| crystal | symmetry | method | energy of formation [eV/atom] |
|---|---|---|---|
| Cu2PtSe4 | Imma | r²SCAN | -0.3 |
| SrCu4BiP2 | P4/mmm | r²SCAN | -0.3 |
| Sc6PdSe2 | Pnma | r²SCAN | -1.0 |
| CsPaF6 | R-3 | r²SCAN | -3.9 |
| SrCo4Zn8 | I4/mmm | r²SCAN | -0.1 |
| lutetium dodecaboride | Fm-3m | r²SCAN | -0.3 |
| C4H14N2O11S2U | C2/c | r²SCAN+rVV10 | -1.1 |
| KNa9Tl3 | C2/m | r²SCAN | -0.1 |
| RaCo2(PO4)2 | R-3 | r²SCAN+U | -2.5 |
| Sc2Ir5ZnSi2 | P4/mbm | r²SCAN | -0.9 |
| LaYAu2Si2 | P-3m1 | r²SCAN | -0.9 |
| NaScGe2O6 | C2/c | r²SCAN | -2.4 |
| Y3FeAg | P21/m | r²SCAN | -0.1 |
| Sc5MgRh6 | Immm | r²SCAN | -1.0 |
| Ca4FeN4 | Ibca | r²SCAN | -0.9 |
| YZr5P6 | C2/m | r²SCAN | -1.6 |
| LiTcF6 | Fm-3m | r²SCAN | -2.6 |
| Ag3TiF9 | Cc | r²SCAN | -2.2 |
| In2SbSe | P4/mmm | r²SCAN+rVV10 | -0.4 |
| Ca2HfMoO6 | P21/c | r²SCAN+U | -3.2 |
| CaFe2O4-type NaMn2O4 | - | r²SCAN+U | -2.0 |
| Ca2Mg3Zn | P63/mmc | r²SCAN | -0.2 |
| ReGaSi | P4/nmm | r²SCAN | -0.3 |
| Rb2AgCuCl6 | I4/mmm | r²SCAN+U+rVV10 | -1.3 |